Simulation summary

- wurtzite AlN (P63mc), Ag_{Al}, charge +1, spin 3/2, about C3v symmetry, nucleus: N with 3 Al at 1.89 Å and 1 Ag at 2.13 Å, 2.13 Å from the atom with the most spin: r2SCAN on HSE06 geometries (remark: in a test radical the isotropic part was over 25% off the all-electron value) isotropic ¹⁴N hyperfine coupling a 9.75 MHz, axial ¹⁴N hyperfine coupling b (A∥ = a + 2b) 6.34 MHz
- wurtzite GaN, Li_{Ga}-Mn_{Ga} pair, charge 0, spin 1, about Cs symmetry, nucleus: N with 1 Mn at 1.71 Å, 2 Ga at 2.00 Å and 1 Li at 2.27 Å, 1.71 Å from the atom with the most spin: PBEsol on HSE06 geometries isotropic ¹⁴N hyperfine coupling a -1.14 MHz, axial ¹⁴N hyperfine coupling b (A∥ = a + 2b) -1.48 MHz, quadrupole coupling eQVzz/h of ¹⁴N 0.62 MHz, net spin on the atom (in its Voronoi cell) 0.041 electrons